{"formula": "La3YO4Br2I2", "sg": "I4mm", "xc": "HSE06+D3(BJ)", "mean electron effective mass [m_e]": 0.54}
{"formula": "ZnCdHgAsI3", "sg": "Pm", "xc": "r²SCAN+D3(BJ)", "mean electron effective mass [m_e]": 0.17}
{"formula": "Zn2SnGeO6", "sg": "R3", "xc": "HLE16", "mean electron effective mass [m_e]": 0.30}
{"formula": "Zn2BiSbO6", "sg": "R-3", "xc": "r²SCAN+D3(BJ)", "mean electron effective mass [m_e]": 0.35}
{"formula": "AuCuGa2Se4", "sg": "I-42m", "xc": "HISS", "mean electron effective mass [m_e]": 0.10}
{"formula": "Mg2PbGePAs3", "sg": "P1", "xc": "r²SCAN+rVV10", "mean electron effective mass [m_e]": 0.09}
{"formula": "SiTiN2O", "sg": "I4mm", "xc": "GGA-PBEsol", "remark": "doubtful", "mean electron effective mass [m_e]": 0.94}
{"formula": "Pb3SnTe4", "sg": "C2/m", "xc": "HISS", "remark": "doubtful", "mean electron effective mass [m_e]": 0.14}
{"formula": "BaCa2I5Br", "sg": "Cm", "xc": "r²SCAN+D4", "remark": "doubtful", "mean electron effective mass [m_e]": 0.73}
{"formula": "Bi2S2Se", "sg": "R3m", "xc": "LDA", "remark": "doubtful: the gap is so narrow that the bands may be inverted", "mean electron effective mass [m_e]": 0.24}
{"formula": "AgAlSiTe4", "sg": "I-4", "xc": "r²SCAN", "mean electron effective mass [m_e]": 0.49}
{"formula": "ZnHfO3", "sg": "R-3", "xc": "r²SCAN", "mean electron effective mass [m_e]": 0.41}
{"formula": "BeZnTeS", "sg": "Pm", "xc": "r²SCAN+SOC", "mean electron effective mass [m_e]": 0.30}
{"formula": "Cu2TiF6", "sg": "P-31m", "xc": "GGA-PBEsol", "remark": "doubtful", "mean electron effective mass [m_e]": 3.23}
{"formula": "Ag6Au2Te3Se", "sg": "R3", "xc": "HSE", "mean electron effective mass [m_e]": 0.24}
{"formula": "HfZr2S2Se4", "sg": "P3m1", "xc": "TASK", "mean electron effective mass [m_e]": 0.60}
{"formula": "Sc2O2S (scandium oxysulphide)", "sg": "P-3m1", "xc": "WC", "mean electron effective mass [m_e]": 0.79}
{"formula": "BaZrN2", "sg": "I-42d", "xc": "GGA-PBEsol", "mean electron effective mass [m_e]": 0.41}
{"formula": "InAl2BAs4", "sg": "Amm2", "xc": "LAK", "mean electron effective mass [m_e]": 0.19}
{"formula": "B2NP", "sg": "I-42d", "xc": "r²SCAN", "remark": "doubtful", "mean electron effective mass [m_e]": 0.37}
{"formula": "Mg2In3GaO8", "sg": "R-3m", "xc": "EV93", "mean electron effective mass [m_e]": 0.29}
{"formula": "TaNb2N5", "sg": "Cmc21", "xc": "r²SCAN+SOC", "mean electron effective mass [m_e]": 0.45}
{"formula": "YBiO2S", "sg": "P3m1", "xc": "GGA-PBEsol", "mean electron effective mass [m_e]": 0.56}
{"formula": "AlVO4 (aluminium orthovanadate)", "sg": "F-43m", "xc": "r²SCAN", "mean electron effective mass [m_e]": 3.40}
{"formula": "ordered Cs2S0.5Se0.5", "sg": "R-3m", "xc": "r²SCAN", "mean electron effective mass [m_e]": 0.35}
{"formula": "KGeSb", "sg": "P63mc", "xc": "HSE", "mean electron effective mass [m_e]": 0.08}
{"formula": "CsAlSi", "sg": "P63/mmc", "xc": "rMGGAC", "mean electron effective mass [m_e]": 0.25}
{"formula": "InAlPSb", "sg": "P2221", "xc": "revTPSS", "mean electron effective mass [m_e]": 0.10}
{"formula": "CsAlTe2", "sg": "I4/mcm", "xc": "LDA", "remark": "doubtful", "mean electron effective mass [m_e]": 0.35}
{"formula": "GaAl2N2As", "sg": "P21", "xc": "LDA", "remark": "doubtful", "mean electron effective mass [m_e]": 0.37}
{"formula": "SrNb2O6 (strontium metaniobate)", "sg": "C2/m", "xc": "HSE", "mean electron effective mass [m_e]": 1.09}
{"formula": "CsTlGeCl5Br", "sg": "Imm2", "xc": "r²SCAN", "mean electron effective mass [m_e]": 0.54}